First-principles data

Compound  Case  Functional  Remark  Alloy formation energy referenced to the corresponding Sc2Te3 and Sb2Te3 sheets [meV/atom]
ScSb3Te6  nanosheet  HSEsol  doubtful: it includes the strain energy of another functional's geometry  -5.028